Calculated properties

Compound, System, Functional, Remark, Isotropic hyperfine parameter a for ²⁷Al [MHz], ²⁷Al dipolar hyperfine coupling b (A∥ = a_iso + 2b) [MHz]
sapphire (Al2O3), "Ca–Ge complex (CaAl–GeAl), charge +1, spin 1/2, about C1 symmetry, nucleus: Al with 6 O at 1.84 to 1.98 Å, 1.87 Å from the atom with the most spin", DD-PBE0 on HSE06 geometries, the isotropic part lacks core polarization, -12.2, 0.75